{"formula": "rhombohedral YOI", "sg": "R-3m", "xc": "r²SCAN+D3(BJ)", "cell parameter a [angstrom]": 3.904, "unit-cell edge length c [angstrom]": 32.01, "ρ_calc [g/cm³]": 5.468, "mean nearest-neighbour distance [angstrom]": 2.541, "shortest I–neighbor distance in the first coordination shell [angstrom]": 3.128, "maximum distance from I to its first-shell neighbors [angstrom]": 3.128}
{"formula": "hexagonal PuIr3B2", "sg": "P6/mmm", "xc": "MACE-MPA-0 (machine-learned potential)", "remark": "without LO-TO splitting", "highest Γ-point phonon frequency [cm⁻¹]": 653}
{"formula": "orthorhombic MgScNO", "sg": "Pbcm", "case": "P = 3 GPa", "xc": "TASK", "remark": "doubtful", "hole effective mass mh* harmonically averaged over directions [m_0]": 0.510}
{"formula": "monoclinic Co8Pt3", "sg": "C2/m", "xc": "SevenNet-0 (machine-learned potential)", "Voigt–Reuss–Hill shear modulus [GPa]": 46.98, "E_VRH [GPa]": 129.7, "ν_VRH": 0.381, "longitudinal sound velocity vl (polycrystalline) [km/s]": 4.349, "polycrystalline transverse sound velocity [km/s]": 1.908, "elastic Debye temperature θD [K]": 277.4}
{"formula": "MoIr3Ni2", "sg": "C2/m", "xc": "GGA-PBEsol", "avg. NN distance at the Ni site (12 neighbors) [angstrom]": 2.639}
{"formula": "orthorhombic ZnSnO2", "sg": "Imma", "xc": "r²SCAN+D3(BJ)", "volume per atom [Å3/atom]": 16.5}
{"formula": "tetragonal Ag2BiGaS4", "sg": "I-42m", "xc": "GGA-PBEsol", "remark": "doubtful: the cell is unstable against strain in DFT", "stiffness matrix element C11 [GPa]": 75.08, "stiffness matrix element C12 [GPa]": 68.90, "stiffness matrix element C13 [GPa]": 54.58, "stiffness matrix element C33 [GPa]": 64.91, "stiffness matrix element C44 [GPa]": 11.49}
{"formula": "rhombohedral Cd2AlBiO6", "sg": "R3", "case": "same cell size and shape as Cd2GaBiO6", "xc": "GW (G0W0 from r²SCAN)", "calculated electronic band gap [eV]": 1.58}